Crystal, Space group, Case, Functional, Remark, Result
CaGe₂P₂, R3̄m, "(0001)-plane biaxial strain: +1.6%, cell clamped out of plane", PET-MAD-S 1.6 (machine-learned potential), -, elastic strain energy 5.040 meV atom⁻¹; mean in-plane normal stress in the tension-positive convention 2.331 GPa
YZnSn, P6₃/mmc, -0.5% (0001) biaxial strain, HSE, doubtful, elastic strain energy 0.534 meV atom⁻¹
digallium pentatelluride (Ga₂Te₅), I4/m, under +1.12% shear between [001] and [100], GGA-PBEsol, -, elastic strain energy 0.208 meV atom⁻¹; shear stress σs 0.202 GPa
sodium indate (NaInO₂), R3̄m, uniaxial strain ∥ [11̄00]: -0.8%, r²SCAN, -, elastic strain energy 0.543 meV atom⁻¹; uniaxial tensile stress (negative in compression) -1.589 GPa
Ga₂InPAs₂, P3m1, +3% (0001) biaxial strain, r²SCAN, -, elastic strain energy 19.03 meV atom⁻¹; mean in-plane normal stress in the tension-positive convention 4.137 GPa
Tl5Br4I, C2/m, +1.5% biaxial strain in the (001) plane, PET-OMAD-S (machine-learned potential), -, elastic strain energy 0.998 meV atom⁻¹; mean in-plane normal stress in the tension-positive convention 0.286 GPa
SnPb2TeO4Br2, Amm2, +1.2% biaxial strain in the (100) plane, PET-OMat-S (machine-learned potential), -, elastic strain energy 1.500 meV atom⁻¹; mean in-plane normal stress in the tension-positive convention 0.919 GPa
Hf₃Zr₃GeSi₂, P6̄2m, +1.5% (112̄0) biaxial strain, PET-OMat-S (machine-learned potential), -, elastic strain energy 5.082 meV atom⁻¹; mean in-plane normal stress in the tension-positive convention 2.710 GPa